{"compound": "MgO", "system": "(001)-oriented film, ~8 Å thick", "method": "WC", "valence band maximum below the vacuum level [eV]": 5.2}
{"compound": "cubic PtK2Br6", "system": "(111) surface, 12.2 Å slab", "method": "HSE06@PBE", "valence band maximum below the vacuum level [eV]": 7.0}